* TlBiCdCl₆ in P3̄1c, No. 163: r2SCAN shifted to the HSE06 gap with spin–orbit coupling refractive index at long wavelengths 1.99, electronic permittivity 3.94, refractive index at 589 nm 2.08, birefringence at long wavelengths 0.018, birefringence at 589 nm 0.018, Abbe number 13
* BiCrWO₆ in P4₂nm, No. 102: r2SCAN+U shifted to the HSE06 gap refractive index at long wavelengths 2.51, electronic permittivity 6.30, refractive index at 589 nm 2.70, birefringence at long wavelengths 0.108, birefringence at 589 nm 0.112, Abbe number 8.8